Computed values

crystal & symmetry & theory & wavelength at the reflectance minimum [nm] & reflectance at the dip [%] \\
\hline
tetragonal CsK$_2$Ag$_2$Cl$_7$ & I4/mmm & r2SCAN+rVV10 & 410 & 1 \\
orthorhombic Ca$_3$CuAl$_4$ & Pmmn & r2SCAN & 440 & 49 \\
tetragonal Sr$_2$BiAs$_2$ & P4/mbm & r2SCAN+rVV10 & 570 & 44 \\
tetragonal Y$_2$Ag$_3$ZnAl$_4$ & P$\bar{4}$m2 & r2SCAN & 610 & 42 \\
hexagonal YRh$_4$B & P6/mmm & r2SCAN & 560 & 59 \\
CaHf4Rh5 & P4/mmm & r2SCAN & 450 & 33 \\
Sr2NiPdGa4 & Amm2 & r2SCAN & 460 & 41 \\
trigonal HfRh$_2$P$_2$ & P$\bar{3}$m1 & r2SCAN & 570 & 43 \\
cubic NbCo$_4$Ni & F$\bar{4}$3m & r2SCAN & 470 & 52 \\
trigonal NbCr$_3$Ga$_2$C$_2$ & P3m1 & r2SCAN & 700 & 48 \\
orthorhombic MgNiSn & Pnma & r2SCAN & 510 & 38 \\
orthorhombic Sr$_2$CuGeSi$_2$ & Fmmm & r2SCAN & 400 & 41 \\
hexagonal Sc$_3$RuRh$_2$Ga$_3$ & P$\bar{6}$2m & r2SCAN & 670 & 43 \\
monoclinic Y$_4$SbAsSe$_2$ & P2/m & r2SCAN+rVV10 & 740 & 12 \\
NaRuO2 & C2/m & r2SCAN & 600 & 11 \\
cubic ZrPdAuGa & F$\bar{4}$3m & r2SCAN & 400 & 39 \\
tetragonal Y$_2$Cu$_2$In & P4/mbm & r2SCAN & 540 & 43 \\
CaLaAuSi₃ & Fmmm, orthorhombic & r2SCAN & 650 & 42 \\
hexagonal YPtIn & P$\bar{6}$2m & r2SCAN & 410 & 42 \\
hexagonal ZrOsGe & P$\bar{6}$2m & r2SCAN & 690 & 43 \\
orthorhombic CoSnS & Pmn2$_1$ & r2SCAN & 720 & 48 \\
tetragonal LaMg$_9$Zn$_2$ & I4$_1$/amd & r2SCAN & 450 & 68 \\
Ta5Nb6W & Immm & r2SCAN & 570 & 48 \\
cubic NiPtZn$_2$ & Fm$\bar{3}$m & r2SCAN & 610 & 48 \\
D019 Ti$_3$In & P6$_3$/mmc & r2SCAN & 550 & 49 \\
YAuZn4 & P-6m2 & r2SCAN & 490 & 48 \\
cubic ZrPdAgZn & F$\bar{4}$3m & r2SCAN & 430 & 37 \\
cubic Pd$_2$AgSn & Fm$\bar{3}$m & r2SCAN & 430 & 27 \\
trigonal Pt$_2$SbTe$_3$ & P$\bar{3}$m1 & r2SCAN+rVV10 & 660 & 58 \\
NbMo14Al & Cmmm & r2SCAN & 480 & 56 \\
hexagonal Re$_3$Pd & P6$_3$/mmc & r2SCAN & 720 & 55 \\
cubic K$_3$Ag & Fm$\bar{3}$m & r2SCAN & 390 & 36 \\